DFT results

According to mBJ, NaCl-type barium telluride (-2% biaxial strain in the (110) plane) (remark: doubtful) has a me* of 0.42 mₑ. According to WC, cubic ordered Sn0.25Si0.75C in P-43m has a me* of 0.49 mₑ.